First-principles data

- AuInGeS3 [Cmcm], electrons: HSE06 + spin-orbit coupling Seebeck coefficient at 600 K (doping 1e+18 per cm³) -496 μV/K, Seebeck coefficient at 600 K (doping 1e+19 per cm³) -306 μV/K, Seebeck coefficient at 600 K (doping 1e+20 per cm³) -149 μV/K, Seebeck coefficient at 600 K (doping 1e+21 per cm³) -77 μV/K